CuGaW₂O₈ (C2/c), fluorine incorporated on the oxygen sublattice (next to 1 Cu and 2 W), site fraction 1/32; DFT-PBEsol (remark: doubtful: the moment doesn't fit the electron count, so bands are partly filled on this k-mesh); total spin moment per cell: 0.633 Bohr magnetons; largest atomic spin magnetic moment: 0.089 Bohr magnetons
MgVO₃ (Cmcm), tantalum incorporated on the vanadium sublattice, site fraction 1/6; r²SCAN+D3(BJ)-ATM; total spin moment per cell: 6 Bohr magnetons; largest atomic spin magnetic moment: 1.026 Bohr magnetons
Na₂Mn₃Cl₈ (R3̄m), fluorine incorporated on the chlorine sublattice (3-fold site), site fraction 1/16; DFT-r2SCAN; total spin moment per cell: 30 Bohr magnetons; largest atomic spin magnetic moment: 4.558 Bohr magnetons
Ba3Fe2O5Te (P4/mmm), P substituting for O (site 2 of 2), 1 in 15; DFT-HSE06 (remark: not the ground state); total spin moment per cell: 28.34 Bohr magnetons; largest atomic spin magnetic moment: 4.049 Bohr magnetons
Zn₆AgTi₇O₂₁ (R3), far configuration; DFT-PBEsol; total spin moment per cell: 2 Bohr magnetons; largest atomic spin magnetic moment: 0.665 Bohr magnetons; pair association energy (negative favors association): -0.163 eV
rock-salt SnTe (Fm3̄m), iron incorporated on the tin sublattice, site fraction 1/16; HISS; total spin moment per cell: 4 Bohr magnetons; largest atomic spin magnetic moment: 3.643 Bohr magnetons
In6P4AsSb (C2), neutral P vacancy (site 4 of 4), 36-atom cell; r²SCAN+D3(BJ)-ATM (remark: doubtful: the moment doesn't fit the electron count, so bands are partly filled on this k-mesh); total spin moment per cell: 0.833 Bohr magnetons; largest atomic spin magnetic moment: 0.053 Bohr magnetons
YScAl₂N₄ (P2/m), neutral vacancy on the yttrium sublattice, simulation box of 32 atoms; DFT-PBEsol (remark: doubtful: the moment doesn't fit the electron count, so bands are partly filled on this k-mesh); total spin moment per cell: 2.294 Bohr magnetons; largest atomic spin magnetic moment: 0.201 Bohr magnetons
fergusonite YNbO4 (C2/c), Ru substituting for Y, 1 in 4; DFT-PBEsol; total spin moment per cell: 5 Bohr magnetons; largest atomic spin magnetic moment: 3.370 Bohr magnetons
V₂CdCl₆ (C2/m), niobium incorporated on the vanadium sublattice, site fraction 1/6; r²SCAN+rVV10 (remark: not the ground state; doubtful: the cells may be in different spin or electronic states, so their differences needn't come from the stated change); total spin moment per cell: 12 Bohr magnetons
ordered Sn₀.₅Si₀.₅O₂ (Cmmm), neutral interstitial fluorine, simulation box of 24 atoms; DFT-r2SCAN; total spin moment per cell: 1 Bohr magnetons; largest atomic spin magnetic moment: 0.666 Bohr magnetons
CsMgH3 (R-3m), Na substituting for Mg (site 1 of 2), 8.33% Na; PBEsol+D3(BJ) (remark: doubtful); total spin moment per cell: 0.344 Bohr magnetons; largest atomic spin magnetic moment: 0.029 Bohr magnetons